{"formula": "O2Sn", "sg": "C2/m", "case": "on the lattice of PbO2", "xc": "hybrid DFT (HSE06)", "calculated lowest direct band-gap energy E_dir [eV]": 1.879, "measured": "O2Sn (P42/mnm): band gap 3.6 eV (n-type)"}
{"formula": "scheelite CaO4W", "case": "-3% uniaxial strain along [001]", "xc": "GW (G0W0 from PBE)", "calculated lowest direct band-gap energy E_dir [eV]": 6.011}
{"formula": "CaO3Sn", "sg": "P4/mbm", "case": "on the lattice of CaZrO3", "xc": "DFT-PBEsol", "calculated lowest direct band-gap energy E_dir [eV]": 2.053}
{"formula": "AlGaK4Li2P4", "sg": "I222", "xc": "PBE0", "calculated lowest direct band-gap energy E_dir [eV]": 3.302}